Calculated properties

r2SCAN+rVV10 run on wz-Ga0.75Sc0.25N with a cation-site Lu concentration of 12.5%, stress-free, one quasi-random Ga30Sc12Lu6N48 cell finished: mean Born effective charge of Ga (perpendicular to c) = 2.72 e, mean Born effective charge of Ga (along c) = 2.82 e, mean Born effective charge of Lu (perpendicular to c) = 2.83 e, mean Born effective charge of Lu (along c) = 3.27 e, mean Born effective charge of Sc (perpendicular to c) = 3.04 e, mean Born effective charge of Sc (along c) = 3.36 e